## clean W(110) vs. amorphous SiO2 with 4.1 OH/nm², initial uptake of bis(cyclopentadienyl)dimethylhafnium after the inhibitor trimethoxy(propyl)silane (100 Pa; a full layer wherever it stays), P_prec = 10 Pa
transition-state theory on r2SCAN+rVV10 (no better than guessing on published processes) results
remark: this method missed its lab check on sticking probabilities; first steps on ideal surfaces, not a film's selectivity; one patch of a glass that a learned potential made; the limits are for a further step that takes 1 s or no time; the slab has a lower form; this approach missed its lab check on selectivity
lower bound on log10(r_uptake on W(110) / r_uptake on SiO2) at 150 °C: -18.2
orders of magnitude by which uptake on W(110) is faster than on SiO2 at 150 °C, upper limit: -13.6